Calculated properties

Q: What does the Bethe-Salpeter equation (on r2SCAN's bands) give for KSbP2O8 [R-3, No. 148] (gap: G0W0)?
A: The S1 exciton binding energy (BSE) is 1.430 eV, the first bright exciton energy above S1 is 225 meV, the splitting between the lowest singlet and the first non-dark singlet is 225 meV, the total oscillator strength of the lowest bright exciton is 0.11 per nm³, the polarization-maximized oscillator strength of the lowest bright excitonic transition is 0.2 per nm³ and the singlet–triplet energy gap ΔEST is 235.3 meV.

Task: estimate the the Bethe-Salpeter equation (on r2SCAN's bands) result for Li2Ge2O5 [Ccc2, No. 37].
Answer: S1 exciton binding energy (BSE) 1.039 eV, first bright exciton energy above S1 0.000 meV, splitting between the lowest singlet and the first non-dark singlet 0.000 meV, total oscillator strength of the lowest bright exciton 0.25 per nm³, polarization-maximized oscillator strength of the lowest bright excitonic transition 0.7 per nm³ and singlet–triplet energy gap ΔEST 290.4 meV